First-principles data

With r²SCAN, we obtain for a neutral Te vacancy in KCrSeTe [R3m] (28-atom cell) an average outward movement of the atoms coordinating the defect site of 0.137 Å and a maximum host-atom displacement Δr_max of 0.139 Å.
Calculations on a neutral Ta vacancy in Ta4IrCo [P4/mcc] (24-atom cell) with N12 yield a density of states within about 0.4 eV of the Fermi energy of 0.949 states/eV per atom.
With HSE, we obtain for the (10-10) ScAgSe2 surface [P-3m1] (16.7 Å film) a computed smallest direct gap of 1.749 eV.
Calculations on a germanium-for-silicon substitution (next to 4 Mo, 3 Si and 3 Ti) in Ti4Mo2Si5 [C2/c] (1 in 20) with r²SCAN yield a density of states within about 0.4 eV of the Fermi energy of 0.455 states/eV per atom.
With HSE, we obtain for the (110) NaCl-type BaPo surface (7.5 Å film) a computed smallest direct gap of 1.317 eV.
Calculations on BiSb3O2S4 [Cm] with WC (remark: doubtful) yield a harmonic mean of the directional hole effective masses of 0.768 m_0.
Calculations on the (110) CoPt4Pd surface [P4/mmm] (5.8 Å film) with PBEsol+DMFT yield a computed band gap of 0.00 eV.
With r²SCAN, we obtain for a vanadium-for-indium substitution in phi-AgIn2 (1 in 16) a substitutional energy of 1.10 eV.